Calculated properties

amorphous SiO2 with 4.1 OH per nm², benzotriazole adsorbed, 1.45 nm² cell
functional: r2SCAN+rVV10
remark: one patch of a glass that a learned potential made; the slab has a lower form
minimum N(molecule)–H(surface) distance: 1.70 Å
net Bader charge on the adsorbed molecule: 0.10 e

amorphous Al2O3 with 7.2 OH per nm², bis(tert-butylimido)bis(dimethylamido)molybdenum adsorbed on a full inhibitor layer of bis(dimethylamino)dimethylsilane (bound by SiMe2(NMe2)2 + H* → SiC4H12N* + C2H7N; 1.8 per nm²), less one molecule per cell,, 1.11 nm² cell
functional: r2SCAN+rVV10
remark: crowded by its periodic images; it binds more strongly between the inhibitors; one patch of a glass that a learned potential made; the slab has a lower form
minimum N(molecule)–H(surface) distance: 1.71 Å
vertical distance of the precursor's Mo above the undisturbed layer's highest heavy atom: 0.5 Å
net Bader charge on the adsorbed molecule: 0.07 e

β-Si3N4(0001) with 6.0 OH and 6.0 NH per nm², tetrakis(dimethylamido)hafnium adsorbed on a full inhibitor layer of (dimethylamino)trimethylsilane (bound by SiMe3(NMe2) + H* → SiC3H9* + C2H7N; 2.0 per nm²), less one molecule per cell,, 1.50 nm² cell
functional: r2SCAN+rVV10
remark: the slab has a lower form
minimum N(molecule)–H(surface) distance: 1.61 Å
minimum Hf(molecule)–O(surface) distance: 2.31 Å
vertical distance of the precursor's Hf above the undisturbed layer's highest heavy atom: 0.0 Å
net Bader charge on the adsorbed molecule: 0.10 e

Cu$_2$O(100) with 5.6×10¹⁴ cm⁻² bridging OH (copper native oxide model), tetrakis(dimethylamido)hafnium adsorbed on a full inhibitor layer of bis(dimethylamino)dimethylsilane (bound by SiMe2(NMe2)2 + H* → SiC4H12N* + C2H7N; 1.4 per nm²), less one molecule per cell,, 1.43 nm² of surface per supercell
functional: r2SCAN+rVV10
minimum N(molecule)–H(surface) distance: 1.77 Å
minimum Hf(molecule)–O(surface) distance: 2.40 Å
vertical distance of the precursor's Hf above the undisturbed layer's highest heavy atom: -0.5 Å
net Bader charge on the adsorbed molecule: 0.05 e

wurtzite CoO(0001) with 5.7 bridging OH per nm² (a model of cobalt's native oxide), (dimethylamino)trimethylsilane adsorbed, 1.40 nm² cell
functional: r2SCAN+rVV10
minimum N(molecule)–H(surface) distance: 1.92 Å
net Bader charge on the adsorbed molecule: 0.02 e

a-HfO$_2$ (6.7 OH/nm²), hexamethyldisilazane adsorbed, 1.19 nm² of surface per supercell
functional: r2SCAN+rVV10
remark: one patch of a glass that a learned potential made
minimum N(molecule)–H(surface) distance: 1.89 Å
minimum H(molecule)–O(surface) distance: 2.29 Å
net Bader charge on the adsorbed molecule: 0.04 e